the transition state of the gas-phase protolysis RhF6 + CH3CH2OH → Rh(CH3CH2O)F5 + HF, doublet path, step 2 of 2 by ωB97X-D3(BJ) (remark: spin-contaminated) -> Rh–F distance (bond broken in the reaction) 2.20 Å, rhodium-fluorine bond order from Mayer analysis for the bond that the reaction breaks 0.28, H–O distance (bond broken in the reaction) 2.11 Å, hydrogen-oxygen bond order from Mayer analysis for the bond that the reaction breaks 0.00, r(Rh–O) for the bond made in the reaction 2.34 Å, MBO of the Rh–O bond that forms in the reaction 0.33
reaction of RhH2F4 with H2 to form RhH3F3 and HF in the gas phase by ωB97X-D3(BJ) (remark: a species has a lower, rearranged form; a species is a high-lying quartet, not what would really form) -> r(Rh–F) of the reacting bond in the first reactant 1.81 Å, Rh–F Mayer bond order in the first reactant (reacting bond) 0.91, Rh partial charge in the first reactant (Hirshfeld scheme) 0.77 e
the transition state of the gas-phase protolysis Rh(OH)2F4 + H2O → Rh(OH)3F3 + HF, quartet path by ωB97X-D3(BJ) -> d(Rh–F) of the breaking bond 2.53 Å, Rh-F Mayer bond order (breaking bond) 0.20, d(H–O) of the breaking bond 1.84 Å, H-O Mayer bond order (breaking bond) 0.04, interatomic distance R(Rh-O) of the incipient bond 2.40 Å, Mayer bond order between the bond-forming Rh and O atoms 0.37